DFT results

HSE06//r2SCAN+rVV10 gives the removal of one surface atom as GaCl3(g) on GaAs(110) surface carrying 13.3 adsorbed chlorine atoms per nm², with no adsorbates beforehand (1.35 nm² surface cell) (remark: not checked against measurements; a rebuilt layer, which a real surface needn't reach; an upper bound) an energy cost of removal at the easiest site found, with any ligands abstracted from the surface of 0.27 eV.

HSE06//r2SCAN+rVV10 predicts that the removal of one surface atom as GeCl2(g) on germanium (111), monolayer hydrogen-terminated (one H per top Ge atom), after 4.8 H per nm² are replaced by chlorine (1.25 nm² surface cell) (remark: not checked against measurements; an upper bound) has an energy cost of removal at the easiest site found, with any ligands abstracted from the surface of 3.71 eV.

r2SCAN+rVV10 predicts that the removal of one surface atom as CCl4(g) on clean C(100)-(2×1) surface of diamond, with symmetric dimers, after uptake of 7.9 Cl atoms/nm² (1.01 nm² surface cell) (remark: not checked against measurements; an upper bound; r2SCAN+rVV10's magnetism here may be an artefact) has an energy cost of removal at the easiest site found, with any ligands abstracted from the surface of 9.76 eV.

rev-vdW-DF2//r2SCAN+rVV10 predicts that the removal of one surface atom as TaF5(g) on cubic TaN(100) + 10.4 F/nm² (adsorbed on the bare surface) (0.77 nm² surface cell) (remark: not checked against measurements; an upper bound; r2SCAN+rVV10's magnetism here may be an artefact; the starting surface has a lower form) has an energy cost of removal at the easiest site found, with any ligands abstracted from the surface of 3.39 eV.